{"formula": "Li2O6TiW", "sg": "R3", "case": "+1.2% axial strain in the [0001] direction", "xc": "DFT-PBEsol", "calculated lowest direct band-gap energy E_dir [eV]": 2.962}
{"formula": "Ag2CoSn", "sg": "Pmm2", "xc": "PW91", "E_f [eV per atom]": 0.25}